Computed values

With OFR2, we obtain for MoTe2 (molybdenum ditelluride) (space group P-6m2, hexagonal) a conduction-band effective mass of 0.58 mₑ.
Calculations on Sr2Cu3S3O2 (space group Imm2) with MACE-MPA-0 (machine-learned potential) (remark: doubtful: the cell and its end members may not have kept one structure) yield an alloy formation enthalpy from the Immm parent compounds Sr2Cu3O5 and Sr2Cu3S5 of 111.8 meV/atom.
With r2SCAN+D3(BJ), we obtain for a free-standing 2D crystal of Hf3PtS8 an ionization energy of 6.52 eV.
With DFT (PBEsol), we obtain for a (100)-oriented UGeTe surface (space group I4/mmm, tetragonal) (6.1-Å-thick slab) a magnetic moment per atom of 0.69 μB per atom.
Calculations on a (010)-oriented SrHOBr surface (space group C2/m, monoclinic) (8.5-Å-thick slab) with HISS yield an ionization energy of 7.43 eV.
Calculations on neutral antisite Mg on the Pd sublattice in Mg3Y3PtPd2 (space group P31m, trigonal) (54 atoms per supercell, pure elements as reference) with MACE-MPA-0 (machine-learned potential) yield a ΔEf of 2.29 eV.
With PET-MAD-S 1.6 (machine-learned potential), we obtain for Ca3AuIn3SiGe (space group P-6, hexagonal) a formation energy of -0.64 eV atom⁻¹.
Calculations on ordered Zn0.2Cd0.8Se0.4S0.6 (space group C2, monoclinic) with HSE06 hybrid DFT yield a volumetric mass density of 4.984 g/cm3, an average nearest-neighbor distance ⟨dNN⟩ of 2.478 Å, a lattice constant a of 13.14 Å, a unit-cell edge length b of 5.902 Å, a c of 9.305 Å and a β (conventional cell) of 134.7 °.
With mBEEF, we obtain for Ta substituting for Nb in ScNbAs (space group P4/nmm) (1 in 8) a density of states N(E) averaged over approximately EF ± 0.4 eV of 0.613 states/eV per atom.
Calculations on Bi substituting for Sn in Ba5Al5Sn (space group P-6m2) (1 in 4) with HSE06 hybrid DFT yield a density of states N(E) averaged over approximately EF ± 0.4 eV of 0.268 states/eV per atom.
With r2SCAN+D3(BJ)-ATM, we obtain for a (001)-oriented CdHfF6 surface (space group Fm-3m, cubic) (12.6-Å-thick slab) a surface energy per unit area of 0.39 J m⁻².
With TM, we obtain for MgHf5Ni6 (space group Immm, orthorhombic) (remark: doubtful: it includes the strain energy of another functional's geometry) a formation energy of -0.38 eV atom⁻¹.
With DFT-LDA, we obtain for Nb5B2As (space group Fmmm, orthorhombic) a density of states N(E) averaged over approximately EF ± 0.4 eV of 0.320 states/eV per atom.
Calculations on Hf8CN4 (space group R-3m, rhombohedral) with OFR2 yield a density of states N(E) averaged over approximately EF ± 0.4 eV of 0.432 states/eV per atom.
With SevenNet-l3i5 (machine-learned potential), we obtain for TaTi2O6 (space group P42/mnm, tetragonal) a bulk modulus K of 210 GPa.
Calculations on a (001)-oriented ScSbTe surface (space group Pnma, orthorhombic) (14.5-Å-thick slab) with r2SCAN meta-GGA yield a surface energy per unit area of 0.47 J m⁻².